With r2SCAN+rVV10, we obtain for Zn₂HgRb₂Se₄ in No. 12 an electron effective mass of 0.31 m_e.

With r2SCAN+rVV10, we obtain for SeICl in P1 an electron effective mass of 0.68 m_e.

With r2SCAN+rVV10, we obtain for Sr2EuSbBr3 in P4/mmm an electron effective mass of 0.43 m_e.

Calculations on half-Heusler AlLiGe with r²SCAN yield an electron effective mass of 0.26 m_e.